Calculated properties

Crystal; Symmetry; Method; Result
NiS₃TlU; Cmcm; r²SCAN; "per-atom electron population of the occupied U(5f) states 2.9; occupied U 5f band center relative to the Fermi level -0.99 eV; per-atom electron population of the occupied S(3p) states 4.4; occupied S 3p band center relative to the Fermi level -3.70 eV"
GeNp₃S₈Tl₃; R3̄m; r2SCAN+rVV10; volume 27.4 Å3/atom
CaLaMnO₆Ru; Pc; r2SCAN+U; "hole effective mass at 15° from the normal to the ab plane 0.49 m0; valence-band hole effective mass at an angle of 15° to a 1.1 m0; m_h* (∥ b) 1.3 m0"
Sc7Sb; Fm-3m; r²SCAN; "ε_2^inter(0.5 eV) 58; ε_2^inter(0.75 eV) 46; ε_2^inter(1 eV) 34; ε_2^inter(1.25 eV) 27; ε_2^inter(1.5 eV) 27; ε_2^inter(2 eV) 17"
AlCo₂Sc; Fm3̄m; r²SCAN; "ε_2^inter(3 eV) 13; ε_2^inter(5 eV) 12"
tetragonal AgCl₂Cs; -; r2SCAN+rVV10 shifted to the HSE06 gap; "photon energy at which the direct absorption coefficient reaches 1 μm⁻¹ 4.44 eV; calculated onset–gap separation (E_onset − E_gap) 0.65 eV; photon energy at which the direct absorption coefficient reaches 10 μm⁻¹ 5.70 eV; coefficient of direct absorption for 589 nm light 0.00 per μm; ideal solar conversion efficiency of a 0.5 micron thick PV cell without phonon-assisted absorption 0.0 %"
MnPdCu6; P-6m2; r²SCAN; volume 12.4 Å3/atom
Cu₃LaO₆Sr₂; P4/mmm; r2SCAN+U; volume 14.4 Å3/atom